First-principles data

Formula & Symmetry & System & Method & Result \\
\hline
orthorhombic ZnCoPdO$_{4}$ & Imma & - & r2SCAN+U & net spin moment 0.0 μB/atom \\
monoclinic BiCdS$_{2}$Br & C2/m & - & DFT-r2SCAN & phonon free energy at 50 K 25 meV atom⁻¹; phonon free energy at 100 K 18 meV atom⁻¹; phonon free energy at 200 K -8 meV atom⁻¹; phonon free energy at 298 K -45 meV atom⁻¹; phonon free energy at 600 K -202 meV atom⁻¹; phonon free energy at 1000 K -470 meV atom⁻¹ \\
KBa4Sb3O & I4/mcm & holes & HSE06 + SOC & Seebeck coefficient at room temperature and a carrier concentration of 1e+18 cm⁻³ 677 uV/K; Seebeck coefficient at room temperature and a carrier concentration of 1e+19 cm⁻³ 480 uV/K; Seebeck coefficient at room temperature and a carrier concentration of 1e+20 cm⁻³ 286 uV/K; Seebeck coefficient at room temperature and a carrier concentration of 1e+21 cm⁻³ 102 uV/K \\
xenotime-type ScPO$_{4}$ & - & hole transport & r2SCAN + SOC & Seebeck coefficient at 600 K and a carrier concentration of 1e+18 cm⁻³ 752 uV/K; Seebeck coefficient at 600 K and a carrier concentration of 1e+19 cm⁻³ 554 uV/K; Seebeck coefficient at 600 K and a carrier concentration of 1e+20 cm⁻³ 358 uV/K; Seebeck coefficient at 600 K and a carrier concentration of 1e+21 cm⁻³ 184 uV/K \\